Calculated properties

## disilicon tritelluride (Si2Te3) (space group P-31m)
Eliashberg theory (on r2SCAN's linear response, with PBEsol's spin-orbit correction) results
product of λ and the phonons' mean square energy: 173 meV²
logarithmic mean energy of the phonons that couple in r2SCAN, with any correction for spin-orbit coupling: 10.2 meV